[rev-vdW-DF2] VHfTaS6 [R-3], R-3 order with 100% unlike pairs: net magnetic moment μ = 0.21 μB/atom